Computed values

## cubic Cu in Fm-3m, No. 225, brittle cleavage on a (100) plane containing an interstitial nitrogen layer, 3.92 N per nm² or 1 per 4 primitive cells of the plane, neutral cell, cut between atomic planes 1.79 Å apart
PBEsol on rescaled r2SCAN geometries results
remark: not checked against measurements
change in relaxed ideal work of fracture per N atom (energy at the new surface minus that in the bulk, negative if embrittling): -1.68 eV
relative change in relaxed work of separation with respect to the pure crystal: -29.1 %
ideal work of separation to form two relaxed surfaces: 2.58 J m-2